With PET-OMat-S (machine-learned potential), we obtain for the (110) surface of Hf2MoPd (P4/mmm) (4.7 Å film) a surface energy of 1.81 J/m².

Calculations on the (001) surface of pyrite-type PbO2 (Pa-3) (10.8 Å film) with HSE (remark: doubtful: it includes the strain energy of another functional's geometry) yield a surface energy of 1.00 J/m².

Calculations on the (001) surface of AuSn3Sb (P21/c) (12.0 Å film) with GGA-PBEsol yield a surface energy of 0.45 J/m².

Calculations on the AsSc3Te2(010) surface (C2/c) (18.0 Å film) with PET-OMAD-S (machine-learned potential) yield a surface energy of 1.21 J/m².

Calculations on the Co5Mo(10-10) surface (P-62m) (15.1 Å film) with HSE (remark: doubtful: it includes the strain energy of another functional's geometry) yield a surface energy of 1.44 J/m².

With HSE, we obtain for the Hf4Rh5Sc(110) surface (P4/mmm) (6.9 Å film) (remark: doubtful: it includes the strain energy of another functional's geometry) a surface energy of 1.53 J/m².

With LDA, we obtain for the AuHfPt2(110) surface (P4/mmm) (9.7 Å film) (remark: doubtful: it includes the strain energy of another functional's geometry) a surface energy of 1.64 J/m².

Calculations on the (100) surface of Fe3Pt2Ni (C2/m) (6.4 Å film) with LDA+SOC (remark: doubtful: it includes the strain energy of another functional's geometry) yield a surface energy of 1.90 J/m².

With GGA-PBEsol, we obtain for the CrIrNi(010) surface (P21/m) (8.3 Å film) a surface energy of 2.76 J/m².

Calculations on the ordered Rb0.5Na0.5PbAs(11-20) surface (P3m1) (10.7 Å film) with r²SCAN yield a surface energy of 0.42 J/m².

With HSE, we obtain for the Cl5CoLa4(010) surface (C2/m) (8.7 Å film) a surface energy of 0.52 J/m².

Calculations on the (100) surface of Mg4Ag3 (I4/mmm) (6.6 Å film) with MACE-MPA-0 (machine-learned potential) yield a surface energy of 0.91 J/m².

Calculations on the CaPb4S5(100) surface (Immm) (8.3 Å film) with HSEsol (remark: doubtful: it includes the strain energy of another functional's geometry) yield a surface energy of 0.44 J/m².

With HISS, we obtain for the Au3Ca2Sr(110) surface (P4/mmm) (5.1 Å film) (remark: doubtful: it includes the strain energy of another functional's geometry) a surface energy of 0.54 J/m².

With PET-OMat-S (machine-learned potential), we obtain for the CoSiZr(010) surface (Pnma) (3.8 Å film) a surface energy of 2.17 J/m².

Calculations on the MgPdZnZr(110) surface (F-43m) (9.2 Å film) with HSE (remark: doubtful: it includes the strain energy of another functional's geometry) yield a surface energy of 1.49 J/m².